Computed values

At the HSE06 hybrid DFT level, Ti2SnO6 (space group P-31m) shows a theoretical lowest direct bandgap of 3.96 eV.
According to r2SCAN meta-GGA, Ba3Ta2S7 (space group I4/mmm) has a theoretical electronic band gap of 0.0 eV.
At the r2SCAN meta-GGA level, the (213) surface plane of LaPd2B2C (space group I4/mmm) shows a γ_surf of 1.4 J m-2.
According to GGA-PBEsol, the (11-20) surface of LiNbO3-type ZnSnO3 (space group R3c) has an ionization potential of 7.0 eV.
According to r²SCAN+rVV10, KIn2Bi3 (space group P-421m) has a ΔE_f of -0.2 eV/atom.
At the r2SCAN meta-GGA level, ordered Hf0.8Ti0.2N (space group R-3m) shows a ρ of 12.33 g/cc, a signed distance to the hull of all other phases (positive above) of 44 meV per atom, a cohesive energy (E_coh) of 7.29 eV/atom and an electronic density of states at the Fermi level N(E_F) of 0.33 per eV per atom.
At the the study of a defect (r²SCAN, along one configuration coordinate) level, a Sc_{Ti} center in cubic Zn2Ti3O8 shows a defect emission linewidth (FWHM) at T = 300 K of 0.67 eV and a total Huang-Rhys (HR) factor of the defect centre of 21.2.
According to r2SCAN meta-GGA, Hf5Sn2C3 (space group R-3m) has a ΔE_f of -0.9 eV/atom.